PBEsol+DMFT run on Hf3Ti3In2 in Pmm2 finished: max. long-lived d moment (PM state) = 0.254 Bohr magnetons, maximum instantaneous local moment of a d shell = 1.673 Bohr magnetons, quasiparticle mass renormalisation = 1.186
r²SCAN run on (10-10) MgPb2Se3 surface in P-3m1, 3.6 Å thick layer finished: E_vac − E_CBM = 3.63 eV
PBEsol run on Ba2Ge2As3P in C2 finished: transverse sound velocity vt of the polycrystalline aggregate = 1.923 km/s, elastic Debye temperature θD = 213.2 K
DD-RSH-CAM run on Zn2SiO4 phase II, point defect Ge_{Zn}, 1 out of 8 finished: computed largest gap near EF = 4.634 eV, computed HOMO-LUMO energy gap ΔEHL = 4.634 eV; vs experiment: undoped Zn2SiO4 (willemite, R-3): band gap = 5.4 eV
HSE12s run on (100) Pd6CuAl2 surface in Fmmm, 4.0 Å thick layer (remark: doubtful: it includes the strain energy of another functional's geometry) finished: surface energy γ = 1.47 J/m²
PBEsol run on VMoSi4 in Cmme finished: electronic density of states near the Fermi level (within about 0.4 eV) = 0.316 states/eV per atom, isotropic Young's modulus in the Voigt–Reuss–Hill (VRH) scheme = 374.1 GPa, frequency of the highest optical mode at Γ in the computed cell = 425.2 cm⁻¹
r²SCAN run on Hf4ZrCN4 in I4mm, neutral point defect V_{C}, 50-atom supercell, referenced to the pure elements finished: formation energy E_f = 2.18 eV
HSE06 run on Fe4Ir, (110)-oriented slab, around 9 Å thick, {310} surface in the parent cubic setting finished: electronic density of states near the Fermi level (within about 0.2 eV) = 0.309 states/eV per atom, spin polarization near EF = -29.67 %, maximum atom-resolved spin moment = 3.368 Bohr magnetons
r²SCAN run on fluorite-type PtSn2 in Fm-3m, point defect Mo_{Sn}, 1 out of 16 finished: electronic density of states near the Fermi level (within about 0.4 eV) = 0.364 states/eV per atom, spin polarization near EF = 10.35 %, net spin magnetization integrated over the cell = 1.729 Bohr magnetons, maximum atom-resolved spin moment = 1.674 Bohr magnetons
HSEsol run on (100) Pd2PtGe2 surface in Cmc21, 5.7 Å thick layer finished: computed electronic band gap = 0.00 eV
HSEsol run on PtPdSn4 in P4/mmm, point defect Au_{Pt}, 1 out of 4 finished: electronic density of states near the Fermi level (within about 0.4 eV) = 0.310 states/eV per atom
PBEsol run on BaSi6 in Cmcm, neutral point defect B_{i}, in the silicon-rich limit, using a cell of 28 atoms (remark: doubtful: it relaxed to a cell whose proportions differ from the given one's by over 8%) finished: formation energy E_f = 1.66 eV